Simulation summary

Compound & System & Theory & Remark & Result \\
\hline
bare tungsten(110) & reaction HfCl4 → HfCl3* + Cl* at a full inhibitor layer of 1-octanethiol (bound by OctSH → C8H17S* + ½ H2; 6.1 per nm²), 1.48 nm² cell & r2SCAN+rVV10 & an unconfirmed saddle & length of the reacting Hf–Cl bond in the transition-state structure 3.92 Å; length of the reacting Hf–W bond in the transition-state structure 2.78 Å; length of the reacting Cl–W bond in the transition-state structure 2.47 Å \\
amorphous SiO2 with 4.1 OH per nm² & reaction O-H* + Ru(EtCp)2 → O-Ru(EtCp)* + EtCpH (Ru(EtCp)2 = bis(ethylcyclopentadienyl)ruthenium) at a full inhibitor layer of phenol (bound by phenol + OH* → C6H5O* + H2O; 4.1 per nm²), less one molecule per cell,, 1.45 nm² cell, gas at 10 Pa & transition-state theory on ωB97M-V//r2SCAN+rVV10 & not checked against measurements; from a constrained structure, not a true saddle; one patch of a glass that a learned potential made; the slab has a lower form; with estimated vibrations & log10 of the rate constant from the adsorbed state in s⁻¹ at 250 °C -49.9 \\
chlorinated m-HfO₂(1̄11) (2.3 terminal Cl/nm², 6.9 bridging Cl/nm²) & reaction Mo(PhEt)2 → Mo(PhEt)* + PhEt (Mo(PhEt)2 = bis(ethylbenzene)molybdenum), 1.31 nm² cell, gas at 10 Pa & transition-state theory on HSE06-D3(BJ)//r2SCAN+rVV10 & r2SCAN+rVV10 missed its lab check on sticking probabilities; a lower path may exist; a spin crossing wasn't calculated; an electron probably moves on adsorption; includes the strain of a crowded layer; its electronic state is in doubt; the saddle may be that of another motion & log10(net TOF / s⁻¹) at 150 °C, without competing reactions -9.1; log10(net TOF / s⁻¹) at 250 °C, without competing reactions -7.5; log10(net TOF / s⁻¹) at 350 °C, without competing reactions -6.4; log10(net TOF / s⁻¹) at 450 °C, without competing reactions -5.5 \\
(0001) facet of wurtzite-type ZnO bearing 5.6 bridging hydroxyl (OH) groups per square nanometer & reaction O-H* + MoCl5 → O-MoCl4* + HCl, 1.08 nm² cell & r2SCAN+rVV10 & the polar slab has an unscreened field; the saddle may be that of another motion & dTS(H–Cl) of the bond formed in the reaction 1.29 Å; dTS(Mo–O) of the bond formed in the reaction 1.68 Å; O–H separation at the saddle point for the bond that breaks 2.62 Å; lower bound on the saddle-point imaginary frequency 133 cm⁻¹ \\
clean TiN(100) surface & Mo(CO)6 adsorbed on a full inhibitor layer of butyltrihydroxysilane (bound by Si(nBu)(OH)3 → SiC4H11O3* + ½ H2; 5.6 per nm²), less one molecule per cell,, 1.78 nm² cell & r2SCAN+rVV10 & not checked against measurements; its electronic state is in doubt & E_ads of the molecule (negative = bound) -0.63 eV \\
Ru(0001), with a quarter layer of O in hcp hollows (2×2) & reaction Hf(MeCp)2Me(OMe) → Hf(MeCp)2Me* + OMe* (Hf(MeCp)2Me(OMe) = methoxo(methyl)bis(methylcyclopentadienyl)hafnium), 1.01 nm² cell & rev-vdW-DF2//r2SCAN+rVV10 & not checked against measurements & ΔE_rxn (separated reactants → adsorbed products) -1.54 eV \\
bare copper(111) & reaction [C4H7O2]* + Ru(tmm)(CO)3 → [C4H7O2]Ru(tmm)(CO)2* + CO (Ru(tmm)(CO)3 = tricarbonyl(trimethylenemethane)ruthenium) at a full inhibitor layer of butanoic acid (bound by nPrCOOH → C4H7O2* + ½ H2; 6.1 per nm²), 1.48 nm² cell, gas at 10 Pa & transition-state theory on rev-vdW-DF2//r2SCAN+rVV10 & not checked against measurements; from a constrained structure, not a true saddle; with estimated vibrations & log10 of the rate constant from the adsorbed state in s⁻¹ at 250 °C -29.9 \\
bare Mo(110) & reaction MoO2Cl2 → MoO2Cl* + Cl* at a full inhibitor layer of 1,3-diisopropylimidazol-2-ylidene (bound by IiPr → C9H15N2* + ½ H2; 2.0 per nm²), less one molecule per cell,, 1.54 nm² cell, gas at 10 Pa & transition-state theory on rev-vdW-DF2//r2SCAN+rVV10 & not checked against measurements; an upper limit; with estimated vibrations & log10 of the reactive sticking probability at 400 °C 0.0 \\